Simulation summary

Q: What does r2SCAN+SOC give for the (110) surface of Sc3Ir2Zn in P4/mmm (9.0 Å film) (remark: doubtful)?
A: The density of states within about 0.2 eV of the Fermi level is 0.651 states/eV per atom.

Task: estimate the r²SCAN result for a slab model of the (100) surface of Ni2AgSn (~9 Å slab cut parallel to the {0001} planes of the hexagonal parent structure).
Answer: density of states within about 0.2 eV of the Fermi level 0.688 states/eV per atom

Task: estimate the r2SCAN+rVV10 result for LiMgPdSn in F-43m.
Answer: density of states within about 0.2 eV of the Fermi level 0.257 states/eV per atom and mean Fermi velocity 10.22 10⁵ m/s

Task: estimate the HISS result for MnFe2Ni in P4mm.
Answer: density of states within about 0.2 eV of the Fermi level 0.338 states/eV per atom, spin polarisation near the Fermi level -47.66 % and largest spin moment on one atom 3.675 μB

Q: What does HSE give for the (001) surface of Y4Ge2N in I4/mmm (7.5 Å film)?
A: The density of states within about 0.2 eV of the Fermi level is 0.629 states/eV per atom.

Q: What does N12 give for a slab model of the (11-20) surface of Hf4InC2Sb (film thickness ~8 Å, plane indexed on the ordered lattice, As replacing the outermost Sb atoms)?
A: The density of states within about 0.2 eV of the Fermi level is 0.532 states/eV per atom.

Task: estimate the OFR2 result for a (10-10) slab of Mn5Rh in P-62m (film thickness 15.1 Å).
Answer: density of states within about 0.2 eV of the Fermi level 1.270 states/eV per atom

Q: What does rVV10 give for a freestanding sheet of ScIBr in P2_1/m (4 monolayers) (remark: doubtful: the cells may differ in a second way, such as a distortion that only some of them made, so their differences needn't come from the stated change)?
A: The density of states within about 0.2 eV of the Fermi level is 0.755 states/eV per atom.

Q: What does rev-vdW-DF2 give for a (110) slab of La3Cu2Zn in P4/mmm (film thickness 7.7 Å)?
A: The density of states within about 0.2 eV of the Fermi level is 1.057 states/eV per atom.

Task: estimate the r²SCAN result for a freestanding sheet of VSnS2Se2 in Pm (2 monolayers).
Answer: density of states within about 0.2 eV of the Fermi level 0.330 states/eV per atom and largest spin moment on one atom 1.313 μB

Task: estimate the HSE result for a (0001) slab of Ba3SrPt3 in R-3 (film thickness 12.0 Å).
Answer: density of states within about 0.2 eV of the Fermi level 0.425 states/eV per atom

Task: estimate the HSE result for Mg3Y3Pd2Au in P-62m.
Answer: density of states within about 0.2 eV of the Fermi level 0.698 states/eV per atom

Task: estimate the HISS result for Sr2AgGe2 in C2/m.
Answer: density of states within about 0.2 eV of the Fermi level 0.320 states/eV per atom

Q: What does GGA-PBEsol give for a slab model of the (11-20) surface of YbHg2 (thickness ≈ 10 Å, Au substituted for the outermost Hg) (remark: doubtful)?
A: The density of states within about 0.2 eV of the Fermi level is 1.534 states/eV per atom.

Task: estimate the r²SCAN result for a slab model of the (010) surface of Sc6SiSe5 (thickness ≈ 12 Å, indexed as {110} in the underlying cubic cell, Fe substituted for the outermost Sc).
Answer: density of states within about 0.2 eV of the Fermi level 0.254 states/eV per atom, spin polarisation near the Fermi level -68.26 % and largest spin moment on one atom 2.997 μB

Task: estimate the GGA-PBEsol result for the (110) surface of MnCo3B2 in Fmm2 (5.4 Å film).
Answer: density of states within about 0.2 eV of the Fermi level 0.883 states/eV per atom, spin polarisation near the Fermi level -19.64 % and largest spin moment on one atom 2.973 μB

Q: What does SG4 give for Sc3ZnAl3Si2 in P-62m?
A: The density of states within about 0.2 eV of the Fermi level is 0.528 states/eV per atom.

Task: estimate the r2SCAN+rVV10 result for HfTa5Mo4 in P4/mmm.
Answer: density of states within about 0.2 eV of the Fermi level 0.882 states/eV per atom

Task: estimate the DFT-LDA result for the (11-20) surface of NiAg2Al5 in R3m (4.3 Å film) (remark: doubtful: the cells may differ in a second way, such as a distortion that only some of them made, so their differences needn't come from the stated change).
Answer: density of states within about 0.2 eV of the Fermi level 0.539 states/eV per atom

Q: What does vdW-DF-cx give for VIr3 in P6_3/mmc?
A: The density of states within about 0.2 eV of the Fermi level is 0.409 states/eV per atom.

Q: What does HSE give for a (110) slab of V2Al3 in P4/m (film thickness 8.5 Å)?
A: The density of states within about 0.2 eV of the Fermi level is 0.410 states/eV per atom.

Q: What does r²SCAN give for a (100) slab of Fe7Co in I4/mmm (film thickness 5.9 Å)?
A: The density of states within about 0.2 eV of the Fermi level is 0.807 states/eV per atom, the spin polarisation near the Fermi level is -67.00 % and the largest spin moment on one atom is 3.059 μB.

Task: estimate the HSE result for a slab model of the (11-20) surface of PtAu3 (thickness ≈ 7 Å, indexed as {110} in the underlying cubic cell, Ni substituted for the outermost Au).
Answer: density of states within about 0.2 eV of the Fermi level 0.304 states/eV per atom, spin polarisation near the Fermi level -2.10 % and largest spin moment on one atom 1.086 μB

Task: estimate the r²SCAN result for Zr4BTe4 in C2/m.
Answer: density of states within about 0.2 eV of the Fermi level 0.313 states/eV per atom